Simulation summary

At the r²SCAN+rVV10 level, a single Mo adatom on Cu(111) with 0.25 ML Si substituted into the top layer (remark: functionals disagree on its spin; the added element's arrangement is assumed) shows a distance to the nearest Si atom (at its lowest site) of 2.45 Å, a height above the clean surface's outermost atom (at its lowest site) of 1.95 Å, a Bader charge (at its lowest site) of 0.35 e and a magnitude of its Hirshfeld spin moment (at its lowest site) of 3.82 μB.
At the r²SCAN+rVV10 level, a single Pd_ad on bare, dimerized Si(100) (buckled, p(2×2)) shows a distance to the nearest Si atom (at its lowest site) of 2.36 Å, a height above the clean surface's outermost atom (at its lowest site) of -1.34 Å, a Bader charge (at its lowest site) of -0.45 e and a magnitude of its Hirshfeld spin moment (at its lowest site) of 0.00 μB.
At the r²SCAN+rVV10 level, a single Au adatom on bare NiSi(010), in the setting Pnma, whose b is the shortest axis (remark: the thin slab distorts; the surface is metastable, as it has a lower form) shows a distance to the nearest Si atom (at the easiest hop's saddle) of 2.37 Å, a height above the clean surface's outermost atom (at the easiest hop's saddle) of 1.59 Å, a Bader charge (at the easiest hop's saddle) of -0.72 e and a magnitude of its Hirshfeld spin moment (at the easiest hop's saddle) of 0.00 μB.
According to r²SCAN+rVV10, a single Cu adatom on Ta(110) with 0.25 ML Si substituted into the top layer (remark: the added element's arrangement is assumed) has a distance to the nearest Si atom (at its lowest site) of 2.30 Å, a height above the clean surface's outermost atom (at its lowest site) of 1.42 Å, a Bader charge (at its lowest site) of -0.53 e and a magnitude of its Hirshfeld spin moment (at its lowest site) of 0.00 μB.
According to r²SCAN+rVV10, a single Si adatom on bare C54-TiSi2(001) (remark: the thin slab distorts; the surface is metastable, as it has a lower form) has a distance to the nearest Si atom (at its lowest site) of 2.29 Å, a height above the clean surface's outermost atom (at its lowest site) of 1.62 Å, a Bader charge (at its lowest site) of -0.10 e and a magnitude of its Hirshfeld spin moment (at its lowest site) of 0.00 μB.
According to r²SCAN+rVV10, Ir/Ir(111), single adatom at an A-type step with alternating Ir and Si edge atoms (remark: the added element's arrangement is assumed) has a distance to the nearest Si atom (at the step's foot) of 2.35 Å, a Bader charge (at the step's foot) of -0.48 e and a magnitude of its Hirshfeld spin moment (at the step's foot) of 0.00 μB.